Calculated properties

| Compound | Symmetry | Case | Method | Remark | Result | lab value |
|---|---|---|---|---|---|---|
| GaAlAsP | Pm | -4.5% uniaxial strain along [010], other dimensions held | PBEsol | - | mean nearest-neighbour (NN) spacing 2.352 Å; minimum first-shell coordination distance d$_{min}$ of As 2.388 Å; longest center-to-vertex distance in the As coordination polyhedron 2.419 Å | - |
| Nb1 S4 W1 | Cm, No. 8 | ε$_{biax}$ = -2.4% in the (100) plane | GFN1-xTB (tight binding) | - | DOS near E$_{F}$ (about ±0.2 eV) 0.646 states/eV per atom; average in-plane stress (tensile positive) -5.035 GPa | - |
| As3 In6 N1 P2 | P3m1, No. 156 | - | LDA | - | E$_{form}$ -0.09 eV/atom | - |
| Nb7 V1 | P2/m, No. 10 | +2.4% axial strain in the [010] direction | RPBE | - | DOS near E$_{F}$ (about ±0.2 eV) 1.486 states/eV per atom | - |
| Ge3 Si2 Sn1 | I-4m2, No. 119 | ε$_{biax}$ = +3% in the (001) plane | PBE | - | V/N 25.3 Å3/atom | - |
| Ba1 F1 Li1 Te1 | P4/nmm, No. 129 | - | LDA | without LO-TO splitting | highest phonon wavenumber at q = 0 (without LO–TO splitting) 377 cm-1 | - |
| InTe (indium monotelluride) | - | nanosheet, uniaxial strain ε$_{yy}$ = +0.5%, y in-plane and ⊥ shortest lattice vector | HSE06@PBE | - | ionization potential 5.77 eV | - |
| Al4 Ca1 Pb1 Se8 | P422, No. 89 | - | PBE | - | E$_{form}$ -1.00 eV/atom | - |
| beta-quartz silica | - | - | HSE06@PBE | - | theoretical energy band gap 7.53 eV | SiO2 (phase not stated): band gap = 9.0 eV (indirect) |
| Hf1 N3 Ti1 Zr1 | P3m1, No. 156 | - | PET-OMat-S (machine-learned potential) | - | C$_{44}$ 168.1 GPa; Poisson's ratio (Hill) 0.254; speed of sound (longitudinal, polycrystalline) 6.985 km s⁻¹; transverse acoustic velocity v$_{T}$ in polycrystalline form 4.011 km s⁻¹; Debye temperature (elastic) 593.2 K | - |
| cinnabar-type mercury telluride | - | ε$_{biax}$ = +1% in the (0001) plane | PBE | - | frequency of the lowest Γ-point optical mode (negative values denote imaginary frequencies) 17.04 cm-1 | - |
| Al1 N6 Sc4 Y1 | C2/m, No. 12 | - | PBE | - | frequency of the lowest Γ-point optical mode (negative values denote imaginary frequencies) -54.86 cm-1 | - |